DFT results

| Formula | Case | Functional | Remark | Result |
|---|---|---|---|---|
| gaseous InBr3(thf) | name: tribromo(tetrahydrofuran)indium | ωB97X-D3(BJ) | - | In partial atomic charge (Hirshfeld) 0.47 e; minimum Hirshfeld atomic charge q(Br) -0.25 e; most positive Hirshfeld charge on a single Br atom -0.23 e; Hirshfeld charge on the tetrahydrofuran ligand 0.25 e |
| gaseous InF2Br⁻ | doublet, anion of: bromodifluoroindium | ωB97X-D3(BJ) | - | In partial atomic charge (Hirshfeld) 0.30 e; net charge on each F atom from Hirshfeld population analysis -0.45 e; Br partial atomic charge (Hirshfeld) -0.41 e; spin population (Hirshfeld) of the indium atom 0.72; Hirshfeld spin density on each fluorine atom 0.07; spin population (Hirshfeld) of the bromine atom 0.13 |
| gaseous InMe(PH3) | name: methyl(phosphine)indium | ωB97X-D3(BJ) | - | In partial atomic charge (Hirshfeld) 0.19 e; total Hirshfeld charge of the methyl group -0.30 e; total Hirshfeld charge q of the PH3 moiety 0.12 e |
| gaseous InMe2(iPr)⁺ | doublet, cation of: isopropyldimethylindium | ωB97X-D3(BJ) | - | In partial atomic charge (Hirshfeld) 0.76 e; Hirshfeld charge q(CH3) of each methyl ligand -0.03 e; net Hirshfeld charge on the isopropyl fragment 0.31 e; spin population (Hirshfeld) of the indium atom 0.14; Hirshfeld Nα − Nβ for each methyl ligand 0.04; Hirshfeld spin population on the isopropyl ligand 0.79 |
| gaseous InF2(OH)⁻ | doublet, anion of: difluoro(hydroxo)indium | ωB97X-D3(BJ) | - | In partial atomic charge (Hirshfeld) 0.33 e; net charge on each F atom from Hirshfeld population analysis -0.46 e; Hirshfeld charge on the OH ligand -0.40 e; spin population (Hirshfeld) of the indium atom 0.76; Hirshfeld spin density on each fluorine atom 0.07; Hirshfeld spin population of the OH ligand 0.11 |
| gaseous InH2(SiMe3)⁻ | doublet, anion of: dihydrido(trimethylsilyl)indium | ωB97X-D3(BJ) | - | In partial atomic charge (Hirshfeld) -0.18 e; Hirshfeld net atomic charge of each hydrogen atom bonded only to the central indium atom -0.23 e; Hirshfeld charge on the trimethylsilyl ligand -0.37 e; spin population (Hirshfeld) of the indium atom 0.76; Hirshfeld Nα − Nβ for each terminal H on the central In 0.04; Hirshfeld spin population on the trimethylsilyl ligand 0.16 |
| gaseous In(OAc)3 | name: tris(acetato)indium | ωB97X-D3(BJ) | - | In partial atomic charge (Hirshfeld) 0.75 e; Hirshfeld charge on each acetato ligand -0.25 e |
| gaseous InH2(OEt)⁺ | doublet, cation of: ethoxodihydridoindium | ωB97X-D3(BJ) | - | In partial atomic charge (Hirshfeld) 0.77 e; Hirshfeld net atomic charge of each hydrogen atom bonded only to the central indium atom -0.05 e; Hirshfeld charge of the OEt ligand 0.33 e; spin population (Hirshfeld) of the indium atom 0.01; Hirshfeld Nα − Nβ for each terminal H on the central In 0.01; Hirshfeld spin population of the ethoxide ligand 0.98 |
| gaseous InMe3(NH3) | name: amminetrimethylindium | ωB97X-D3(BJ) | - | In partial atomic charge (Hirshfeld) 0.49 e; Hirshfeld charge q(CH3) of each methyl ligand -0.24 e; Hirshfeld charge on the NH3 ligand 0.23 e |
| gaseous In(AsH3) | name: (arsine)indium | ωB97X-D3(BJ) | - | In partial atomic charge (Hirshfeld) -0.08 e; Hirshfeld charge on the arsine ligand 0.08 e; spin population (Hirshfeld) of the indium atom 0.85; Hirshfeld spin population on the arsine ligand 0.15 |
| gaseous InH(OH)2⁻ | doublet, anion of: hydridodihydroxoindium | ωB97X-D3(BJ) | - | In partial atomic charge (Hirshfeld) 0.09 e; partial charge (Hirshfeld) of the lone H on central In -0.21 e; least positive Hirshfeld partial charge on a hydroxide ligand -0.45 e; max q_Hirshfeld(OH ligand) -0.44 e; spin population (Hirshfeld) of the indium atom 0.73; Hirshfeld spin population on the terminal H atom bonded to the central In 0.12 |
| gaseous InF2I⁻ | doublet, anion of: difluoroiodoindium | ωB97X-D3(BJ) | - | In partial atomic charge (Hirshfeld) 0.28 e; net charge on each F atom from Hirshfeld population analysis -0.45 e; I partial atomic charge (Hirshfeld) -0.39 e; spin population (Hirshfeld) of the indium atom 0.69; Hirshfeld spin density on each fluorine atom 0.07; spin population (Hirshfeld) of the iodine atom 0.17 |
| gaseous In(NHMe) | name: (methylamido)indium | ωB97X-D3(BJ) | - | In partial atomic charge (Hirshfeld) 0.29 e; Hirshfeld charge on the methylamido ligand -0.29 e |
| gaseous In(CF3)3⁻ | doublet, anion of: tris(trifluoromethyl)indium | ωB97X-D3(BJ) | - | In partial atomic charge (Hirshfeld) 0.19 e; Hirshfeld charge on each trifluoromethyl ligand -0.40 e; spin population (Hirshfeld) of the indium atom 0.74; Hirshfeld spin population on each trifluoromethyl ligand 0.09 |
| gaseous In(NMe2) | name: (dimethylamido)indium | ωB97X-D3(BJ) | - | In partial atomic charge (Hirshfeld) 0.29 e; Hirshfeld charge of the dimethylamido group -0.30 e |
| gaseous InMe(OSiH3)⁻ | singlet, anion of: methyl(siloxo)indium | ωB97X-D3(BJ) | - | In partial atomic charge (Hirshfeld) 0.00 e; total Hirshfeld charge of the methyl group -0.39 e; Hirshfeld charge on the siloxo ligand -0.61 e |
| gaseous InMe2(CH2SiMe3) | name: dimethyl(trimethylsilylmethyl)indium | ωB97X-D3(BJ) | - | In partial atomic charge (Hirshfeld) 0.56 e; Hirshfeld charge q(CH3) of each methyl ligand -0.20 e; Hirshfeld charge on the trimethylsilylmethyl ligand -0.17 e |
| gaseous InMe2(CF3)⁺ | doublet, cation of: dimethyl(trifluoromethyl)indium | ωB97X-D3(BJ) | - | In partial atomic charge (Hirshfeld) 0.81 e; Hirshfeld charge q(CH3) of each methyl ligand 0.00 e; Hirshfeld partial charge of the trifluoromethyl (CF₃) ligand 0.18 e; spin population (Hirshfeld) of the indium atom 0.09; Hirshfeld Nα − Nβ for each methyl ligand 0.02; Hirshfeld spin population on the CF3 ligand 0.87 |
| gaseous InHFCl | name: chlorofluorohydridoindium | ωB97X-D3(BJ) | - | In partial atomic charge (Hirshfeld) 0.70 e; H partial atomic charge (Hirshfeld) -0.08 e; F partial atomic charge (Hirshfeld) -0.37 e; Cl partial atomic charge (Hirshfeld) -0.25 e |
| gaseous In(vinyl)3⁺ | doublet, cation of: trivinylindium | ωB97X-D3(BJ) | - | In partial atomic charge (Hirshfeld) 0.74 e; least positive Hirshfeld charge on one vinyl ligand -0.02 e; most positive Hirshfeld charge on one vinyl ligand 0.29 e; spin population (Hirshfeld) of the indium atom 0.11; lowest Hirshfeld spin population on one vinyl ligand 0.04; highest Hirshfeld spin population on one vinyl ligand 0.82 |
| gaseous InCl3 | name: indium trichloride | ωB97X-D3(BJ) | - | In partial atomic charge (Hirshfeld) 0.67 e; net charge on each Cl atom from Hirshfeld population analysis -0.22 e |
| gaseous InF⁺ | doublet, cation of: indium monofluoride | ωB97X-D3(BJ) | - | In partial atomic charge (Hirshfeld) 1.21 e; F partial atomic charge (Hirshfeld) -0.21 e; spin population (Hirshfeld) of the indium atom 0.77; spin population (Hirshfeld) of the fluorine atom 0.23 |
| gaseous InMe2(NMe2)⁻ | doublet, anion of: (dimethylamido)dimethylindium | ωB97X-D3(BJ) | - | In partial atomic charge (Hirshfeld) 0.16 e; Hirshfeld charge q(CH3) of each methyl ligand -0.34 e; Hirshfeld charge of the dimethylamido group -0.47 e; spin population (Hirshfeld) of the indium atom 0.70; Hirshfeld Nα − Nβ for each methyl ligand 0.1; spin population (Hirshfeld) on N(CH3)2 0.10 |
| gaseous InH(NMe2)2⁻ | doublet, anion of: bis(dimethylamido)hydridoindium | ωB97X-D3(BJ) | - | In partial atomic charge (Hirshfeld) 0.15 e; partial charge (Hirshfeld) of the lone H on central In -0.22 e; least positive Hirshfeld partial charge on a dimethylamido (NMe2) ligand -0.48 e; highest sum of Hirshfeld atomic charges within one dimethylamido ligand -0.46 e; spin population (Hirshfeld) of the indium atom 0.71; Hirshfeld spin population on the terminal H atom bonded to the central In 0.10 |
| gaseous In(C5Me5)Me⁻ | singlet, rearranged, anion of: methyl(pentamethylcyclopentadienyl)indium | ωB97X-D3(BJ) | a structure keeps a stray imaginary mode | In partial atomic charge (Hirshfeld) 0.12 e |
| gaseous InMe2Br⁻ | doublet, anion of: bromodimethylindium | ωB97X-D3(BJ) | - | In partial atomic charge (Hirshfeld) 0.14 e; Hirshfeld charge q(CH3) of each methyl ligand -0.33 e; Br partial atomic charge (Hirshfeld) -0.48 e; spin population (Hirshfeld) of the indium atom 0.71; Hirshfeld Nα − Nβ for each methyl ligand 0.12; spin population (Hirshfeld) of the bromine atom 0.06 |
| gaseous InCl(NMe2)⁻ | singlet, anion of: chloro(dimethylamido)indium | ωB97X-D3(BJ) | - | In partial atomic charge (Hirshfeld) 0.01 e; Cl partial atomic charge (Hirshfeld) -0.50 e; Hirshfeld charge of the dimethylamido group -0.51 e |
| gaseous In(OiPr) | name: isopropoxoindium | ωB97X-D3(BJ) | - | In partial atomic charge (Hirshfeld) 0.35 e; net charge on the O-i-Pr group from Hirshfeld population analysis -0.36 e |
| gaseous InH2Me | name: dihydrido(methyl)indium | ωB97X-D3(BJ) | - | In partial atomic charge (Hirshfeld) 0.50 e; Hirshfeld net atomic charge of each hydrogen atom bonded only to the central indium atom -0.15 e; total Hirshfeld charge of the methyl group -0.19 e |
| gaseous InMe2(NH3)⁺ | singlet, cation of: amminedimethylindium | ωB97X-D3(BJ) | - | In partial atomic charge (Hirshfeld) 0.78 e; Hirshfeld charge q(CH3) of each methyl ligand -0.05 e; Hirshfeld charge on the NH3 ligand 0.32 e |
| gaseous InOCl⁻ | doublet, anion of: chlorooxoindium | ωB97X-D3(BJ) | - | In partial atomic charge (Hirshfeld) 0.11 e; O partial atomic charge (Hirshfeld) -0.61 e; Cl partial atomic charge (Hirshfeld) -0.49 e; spin population (Hirshfeld) of the indium atom 0.38; spin population (Hirshfeld) of the oxygen atom 0.55; spin population (Hirshfeld) of the chlorine atom 0.07 |
| gaseous InHCl⁻ | singlet, anion of: chlorohydridoindium | ωB97X-D3(BJ) | - | In partial atomic charge (Hirshfeld) -0.18 e; H partial atomic charge (Hirshfeld) -0.29 e; Cl partial atomic charge (Hirshfeld) -0.54 e |